First-principles data

HSE06 (relaxed in HSE06) predicts that F on O's site in amorphous InGaZnO4 (at an O site originally bonded to Ga at 1.89 Å, Zn at 2.02 Å, In at 2.18 Å) (remark: a learned potential made the glass; not checked against measurements; one site in one model) has an O-vacancy filling reaction energy vs. ½F<sub>2</sub> (q<sub>empty</sub> = 0, q<sub>filled</sub> = +1, E<sub>F</sub> at CBM, favorable below zero) of -5.07 eV and an O-vacancy filling reaction energy vs. ½F<sub>2</sub> (q<sub>empty</sub> = +2, q<sub>filled</sub> = +1, E<sub>F</sub> at CBM, favorable below zero) of -4.94 eV.